Simulation summary

We ran DFT (r2SCAN) on Mo12 Ni1 Si3 [Pmmm, no. 47] and found that its density of states at the Fermi level is 0.45 per eV per atom.